SrMn2Sb2 in I4/mmm / r2SCAN meta-GGA / density: 5.52 g cm⁻³ / E_hull (compound itself excluded from the hull): 21 meV/atom / cohesive energy: 3.33 eV per atom
FeLaGe2O7 in P21/c, no. 14 / r²SCAN+U / density: 5.26 g cm⁻³ / E_hull (compound itself excluded from the hull): 3 meV/atom
MnCs3H5 in I4/mcm, no. 140 / r2SCAN meta-GGA / density: 3.49 g cm⁻³ / E_hull (compound itself excluded from the hull): -28 meV/atom / cohesive energy: 2.14 eV per atom
PbNi2Ge in Pbcm, no. 57 / r2SCAN meta-GGA / density: 10.32 g cm⁻³ / E_hull (compound itself excluded from the hull): 118 meV/atom / cohesive energy: 4.08 eV per atom / Fermi-level density of states: 0.58 per eV per atom
Rb3ScF6 in Fm-3m / r²SCAN+rVV10 / density: 3.55 g cm⁻³ / E_hull (compound itself excluded from the hull): 32 meV/atom / cohesive energy: 4.74 eV per atom
NaKTe in Pnma, no. 62 / r²SCAN+rVV10 / density: 3.16 g cm⁻³ / E_hull (compound itself excluded from the hull): -53 meV/atom / cohesive energy: 2.73 eV per atom
PdAg2P2O7 in C2/c, no. 15 / r²SCAN+rVV10 / density: 5.21 g cm⁻³ / E_hull (compound itself excluded from the hull): -16 meV/atom / cohesive energy: 4.71 eV per atom
Mn4LiN4 in I4/m, no. 87 / r2SCAN meta-GGA / density: 5.00 g cm⁻³ / E_hull (compound itself excluded from the hull): 90 meV/atom / cohesive energy: 4.25 eV per atom / Fermi-level density of states: 0.34 per eV per atom
BaNa2SiS4 in I-42m, no. 121 / r2SCAN meta-GGA / density: 2.86 g cm⁻³ / E_hull (compound itself excluded from the hull): 13 meV/atom / cohesive energy: 4.12 eV per atom
AlB2-type MgB2 in P6/mmm / r2SCAN meta-GGA / density: 2.66 g cm⁻³ / E_hull (compound itself excluded from the hull): -29 meV/atom / cohesive energy: 4.88 eV per atom / Fermi-level density of states: 0.22 per eV per atom [lab value: density 2.6 g/cm³, cohesive energy 323.3 kcal/mol (derived from formation enthalpy at 298 K)]
Mn3WP6O24 in R3, no. 146 / r²SCAN+U / density: 3.66 g cm⁻³ / E_hull (compound itself excluded from the hull): 10 meV/atom
Nb3S2 in I4/mmm / r²SCAN+rVV10 / density: 6.61 g cm⁻³ / E_hull (compound itself excluded from the hull): 69 meV/atom / cohesive energy: 6.18 eV per atom / Fermi-level density of states: 0.41 per eV per atom
Rh8V in I4/mmm, no. 139 / r2SCAN meta-GGA / density: 11.85 g cm⁻³ / E_hull (compound itself excluded from the hull): 3 meV/atom / cohesive energy: 5.55 eV per atom / Fermi-level density of states: 0.94 per eV per atom
V2NH in R-3m, no. 166 / r2SCAN meta-GGA / density: 6.06 g cm⁻³ / E_hull (compound itself excluded from the hull): -3 meV/atom / cohesive energy: 4.97 eV per atom / Fermi-level density of states: 0.42 per eV per atom
KRb2AsBr6 in Fm-3m, no. 225 / r2SCAN meta-GGA / density: 3.40 g cm⁻³ / E_hull (compound itself excluded from the hull): 65 meV/atom / cohesive energy: 2.68 eV per atom
NaCl-type strontium selenide / r²SCAN+rVV10 / density: 4.55 g cm⁻³ / E_hull (compound itself excluded from the hull): -471 meV/atom / cohesive energy: 4.71 eV per atom [lab value: density 4.54 g/cm³, cohesive energy 4.02 eV per atom (heats of formation)]
Y6SbP4 in Cmcm, no. 63 / r2SCAN meta-GGA / density: 4.72 g cm⁻³ / E_hull (compound itself excluded from the hull): -3 meV/atom / cohesive energy: 5.37 eV per atom / Fermi-level density of states: 0.38 per eV per atom
L10 MnGa in P4/mmm / revTPSS / density: 8.04 g cm⁻³ / Fermi-level density of states: 0.42 per eV per atom
NbCrGe in P-62m / r2SCAN meta-GGA / density: 7.75 g cm⁻³ / E_hull (compound itself excluded from the hull): 13 meV/atom / cohesive energy: 4.90 eV per atom / Fermi-level density of states: 0.76 per eV per atom
Hg3Ga2S6 in R3 / r²SCAN+rVV10 / density: 5.89 g cm⁻³ / E_hull (compound itself excluded from the hull): 64 meV/atom / cohesive energy: 2.89 eV per atom
LiO8 in R-3m, no. 166 / r2SCAN meta-GGA / density: 2.05 g cm⁻³ / E_hull (compound itself excluded from the hull): 56 meV/atom / cohesive energy: 3.01 eV per atom / Fermi-level density of states: 0.03 per eV per atom
skutterudite Fe4PrAs12 / r2SCAN meta-GGA / density: 7.34 g cm⁻³ / E_hull (compound itself excluded from the hull): -5 meV/atom / Fermi-level density of states: 0.33 per eV per atom
TaTi2Ge2 in P4/mbm, no. 127 / r2SCAN meta-GGA / density: 8.75 g cm⁻³ / E_hull (compound itself excluded from the hull): -1 meV/atom / cohesive energy: 5.66 eV per atom / Fermi-level density of states: 0.43 per eV per atom
Al2Pd2La in P4/nmm, no. 129 / r2SCAN meta-GGA / density: 6.83 g cm⁻³ / E_hull (compound itself excluded from the hull): 0 meV/atom / cohesive energy: 4.75 eV per atom / Fermi-level density of states: 0.71 per eV per atom